[DFT-r2SCAN] Cu2Al2O5 in C2/m: formation energy from the elements = -2.09 eV atom⁻¹
[DFT-r2SCAN] hafnium iron silicide (HfFe₄Si₂) in Pnnm, #58, (211) face: WF = 4.37 eV